Simulation summary

Germanium replacing aluminum at the intrinsic stacking fault on the (111) plane in cubic Al1 Sb1 (F-43m) (charge +1) was studied in PBEsol on rescaled r²SCAN geometries (VASP) (remark: not checked against measurements; uncertain by about 0.005 eV from the potential step across the fault), where its dopant segregation energy at the site closest to the fault plane, taken from the side of the polar fault with the lower dopant energy, negative values meaning segregation is favored equals 0.012 eV and its dopant segregation energy at the most favorable site near the fault, taken from the side of the polar fault with the lower dopant energy, negative values meaning segregation is favored equals 0.008 eV. substitutional Pt at the Si site 3.0 Å below the Co/Si-terminated CoSi(100) surface was studied in RPBE on rescaled rev-vdW-DF2 geometries (remark: the same calculation in rev-vdW-DF2 missed its lab check on pure metals), where its segregation energy ΔE_seg referenced to a like site 4.4 Å beneath the surface (negative values favour this site) equals -0.07 eV. Within PBEsol on r²SCAN geometries, Sc on Ga's site at the I2 stacking fault on (0001) in GaN (P63mc) (charge 0) (remark: not checked against measurements) is found to have an E_seg at the site nearest the fault plane, negative for binding of 0.096 eV and a ΔE_seg (most favorable site near the fault, negative = segregation favored) of 0.008 eV. Bi on Au's site at the intrinsic stacking fault on (111) in Au (Fm-3m) was studied in RPBE on rescaled r²SCAN geometries (VASP) (remark: not checked against measurements), where its E_seg at the site nearest the fault plane, negative for binding equals -0.101 eV. Within DFT-r2SCAN, a single N vacancy at the (0001) growth fault (I1) in hexagonal Al1 N1 (P63mc) (charge +1) (remark: not checked against measurements) is found to have a dopant segregation energy at the site closest to the fault plane, taken from the side of the polar fault with the lower dopant energy, negative values meaning segregation is favored of 0.172 eV and a dopant segregation energy at the most favorable site near the fault, taken from the side of the polar fault with the lower dopant energy, negative values meaning segregation is favored of 0.003 eV. Substitutional Cu solute on the Ti site at the (0001) deformation fault (I2) in hexagonal Ti (P63/mmc) was studied in RPBE on r²SCAN geometries (remark: not checked against measurements), where its E_seg at the site nearest the fault plane, negative for binding equals -0.121 eV and its ΔE_seg (most favorable site near the fault, negative = segregation favored) equals -0.129 eV. P substituting for Cu at an extrinsic stacking fault (ESF) on (111) in cubic Cu (Fm-3m) was studied in DFT-r2SCAN (remark: not checked against measurements), where its E_seg at the site nearest the fault plane, negative for binding equals -0.132 eV. Within r²SCAN+rVV10 on rescaled rev-vdW-DF2 geometries, Br in place of one Ir atom 0.6 Å below the Si-terminated IrSi(011) surface (axes b < a < c, Br relaxes off the site) (remark: the same calculation in rev-vdW-DF2 missed its lab check on pure metals; metastable, as the impurity lies lower away from the site; reference state: a whole plane shifted sideways, so it may depend on the slab's size; reference state: metastable, as a structure with a displaced host atom lies lower) is found to have a segregation energy ΔE_seg referenced to a like site 3.5 Å beneath the surface (negative values favour this site) of -4.28 eV. Within RPBE on r²SCAN geometries, Mn substituting for Ru at the (112) antiphase boundary in cubic Al1 Ru1 (Pm-3m) (with a shift of 1/2[11-1], after sliding sideways from the ideal structure) (remark: not checked against measurements) is found to have an E_seg at the site nearest the fault plane, negative for binding of -0.237 eV. Magnesium replacing gallium at the intrinsic stacking fault on the (111) plane in cubic Ga1 Sb1 (F-43m) (charge -1) was studied in DFT-r2SCAN (remark: not checked against measurements), where its dopant segregation energy at the site closest to the fault plane, taken from the side of the polar fault with the lower dopant energy, negative values meaning segregation is favored equals -0.027 eV. Ag vacancy at the (111) intrinsic stacking fault in cubic Ag (Fm-3m) was studied in r²SCAN (VASP) (remark: not checked against measurements), where its E_seg at the site nearest the fault plane, negative for binding equals -0.004 eV. Substitutional Li solute on the Pt site at a coherent (111) twin boundary in cubic Pt (Fm-3m) was studied in DFT-r2SCAN (remark: not checked against measurements), where its E_seg at the site nearest the fault plane, negative for binding equals 0.055 eV and its ΔE_seg (most favorable site near the fault, negative = segregation favored) equals -0.030 eV. Co substituting for Ru at the unstable stacking fault for 1/3[1-100] slip on (0001) in hexagonal Ru (P63/mmc) was studied in RPBE on r²SCAN geometries (remark: not checked against measurements; the reference site may not be converged; this method finds another magnetic state), where its E_seg at the site nearest the fault plane, negative for binding equals -0.156 eV. Within DFT-r2SCAN, Tl on In's site at the inversion domain boundary of the type IDB* on (10-10) in InN (P63mc) (charge 0) (remark: not checked against measurements) is found to have an E_seg at the site nearest the fault plane, negative for binding of -0.028 eV. Within RPBE on r²SCAN geometries, W substituting for Al at the (111) superlattice intrinsic stacking fault (SISF) in cubic Al3 Sc1 (Pm-3m) (with a shift of 1/3[-1-12]) (remark: not checked against measurements) is found to have an E_seg at the site nearest the fault plane, negative for binding of -0.195 eV. the O_Ni defect 0.3 Å beneath the Ni/Si-terminated (111) surface of NiSi (axes b < a < c, O relaxes off the site) was studied in r²SCAN+rVV10 on rescaled rev-vdW-DF2 geometries (remark: the same calculation in rev-vdW-DF2 missed its lab check on pure metals; reference state: a whole plane shifted sideways, so it may depend on the slab's size), where its segregation energy ΔE_seg referenced to a like site 4.0 Å beneath the surface (negative values favour this site) equals -1.89 eV. Within DFT-r2SCAN, Mg on Ta's site at the stacking fault on (0001) in TaSi2 (P6222) (with a shift of 1/6[2-1-10]) (remark: not checked against measurements) is found to have an E_seg at the site nearest the fault plane, negative for binding of 0.267 eV, a ΔE_seg (most favorable site near the fault, negative = segregation favored) of 0.093 eV and a change in fault energy per 1% of sites, estimated for a dilute random solid solution of 5.4 mJ/m². Substitutional Li solute on the W site at a coherent (112) twin boundary in cubic W (Im-3m) was studied in PBEsol on r²SCAN geometries (remark: not checked against measurements; the reference site may not be converged), where its E_seg at the site nearest the fault plane, negative for binding equals 0.245 eV and its ΔE_seg (most favorable site near the fault, negative = segregation favored) equals -0.176 eV. Within PBEsol on rescaled r²SCAN geometries (VASP), N on Si's site at the stacking fault (4,1) on (0001) in SiC (P63mc) (4H polytype, Zhdanov numbers counted towards the Si face, charge +1) (remark: not checked against measurements; uncertain by about 0.005 eV from the potential step across the fault) is found to have an energy change on moving the guest from a bulk cubic site on its lower-energy side of the polar fault to the site nearest the fault plane (negative if bound) of 0.126 eV and an energy change on moving the guest from a bulk cubic site on its lower-energy side of the polar fault to the lowest-energy site near the fault (negative if bound) of -0.020 eV. Within rev-vdW-DF2, Si-terminated MnP-type RhSi(011) with P substituted for one Rh atom 0.5 Å below the surface (axes b < a < c, P relaxes off the site) (remark: this method missed its lab check on pure metals; reference state: a whole plane shifted sideways, so it may depend on the slab's size) is found to have a segregation energy ΔE_seg referenced to a like site 3.3 Å beneath the surface (negative values favour this site) of -1.19 eV. Substitutional N solute on the C site at a coherent (111) twin boundary in cubic C (Fd-3m) (charge +1) was studied in DFT-r2SCAN (remark: not checked against measurements), where its E_seg at the site nearest the fault plane, negative for binding equals 0.004 eV and its ΔE_seg (most favorable site near the fault, negative = segregation favored) equals -0.004 eV. Within PBEsol on r²SCAN geometries, Nb on Ni's site at the antiphase boundary on (112) in NiAl (Pm-3m) (with a shift of 1/2[11-1]) (remark: not checked against measurements; may be too low, as whole planes slid) is found to have an E_seg at the site nearest the fault plane, negative for binding of -1.140 eV. Interstitial He at the intrinsic stacking fault on (111) in ZnTe (F-43m) (charge 0) was studied in DFT-r2SCAN (remark: not checked against measurements), where its defect–fault interaction energy at the energetically preferred fault site, negative if attractive equals -0.099 eV. Ti on In's site at the intrinsic stacking fault on (111) in InP (F-43m) (charge +1) was studied in PBEsol on rescaled r²SCAN geometries (VASP) (remark: not checked against measurements; uncertain by about 0.005 eV from the potential step across the fault), where its dopant segregation energy at the site closest to the fault plane, taken from the side of the polar fault with the lower dopant energy, negative values meaning segregation is favored equals -0.036 eV.